Simulation summary

Formula, Symmetry, System, Functional, Remark, Result, observed
orthorhombic ZrSnO3, Amm2, -, DFT-HSE06, -, longest O bond length in the first coordination shell 2.264 Å, -
Tl2CoSnTe4, I-42m, -, DFT-HSE06, -, calculated band-gap energy 0.95 eV, -
monoclinic ZrHfN2, C2/m, -1% (001) biaxial strain, PET-OMAD-S (machine-learned potential), -, E_strained − E_unstrained 3.315 meV atom⁻¹; average in-plane stress (tensile positive) -4.607 GPa, -
TaW5Mo4, P4/mmm, +3% biaxial strain in the (001) plane, DFT-PBEsol, -, cell volume per atom 16.3 A^3/atom, -
Zr4MnPdP2, Pm, -, DFT-PBEsol, -, electronic density of states near the Fermi level (within about 0.2 eV) 0.775 states/eV per atom; spin polarization P close to the Fermi level -5.06 %; maximum atom-resolved spin moment 1.681 μ_B, -
C9H8BrNS, P-1, -, rVV10, -, directionally averaged hole effective mass (harmonic mean) 2.824 m0, -
Sc6Ru4FeCo, P4/mmm, +3% uniaxial strain along [100], AM05, -, magnetic moment per atom 0.13 μB/atom, -
InLiO2, P63/mmc, -, AM05, doubtful, directionally averaged hole effective mass (harmonic mean) 1.877 m0, -
tetragonal Ag4Mg2Ba, I4/mmm, -, SevenNet-0 (machine-learned potential), -, C44 13.37 GPa; Hill-averaged Poisson ratio 0.361; longitudinal wave speed cL in a polycrystal 3.224 km/s; polycrystalline transverse sound velocity 1.504 km/s; Debye temperature from elastic wave velocities 176.7 K, -
paraelectric lithium tantalate, -, -, rVV10, -, calculated smallest valence-to-conduction band gap at the same k-point 3.421 eV, LiTaO3 (R3c): smallest direct gap 4.9 eV (298 K)
ReWCr10, P-1, +1% biaxial strain in the (001) plane, BEEF-vdW, -, electronic density of states near the Fermi level (within about 0.4 eV) 0.918 states/eV per atom, -
trigonal InNiTlF6, P312, -, PBEsol+DMFT, -, largest long-lived d-shell local moment in the paramagnetic state 1.932 μ_B; largest equal-time local magnetic moment of any d shell 1.949 μ_B, -
tetragonal GaAlAg2Se4, I-4, -, PET-OMAD-S (machine-learned potential), -, cell volume per atom 24.2 A^3/atom, -
triclinic C10H10Cl2HgN6O2, P-1, -, DD-RSH-CAM, -, calculated band-gap energy 5.66 eV, -
orthorhombic PbSn3Rh2, Fmm2, -, PET-OMat-S (machine-learned potential), -, formation energy from the elements -0.31 eV per atom, -
trigonal Al3AgNi2, P3m1, -, AM05, -, cell volume per atom 13.7 A^3/atom, -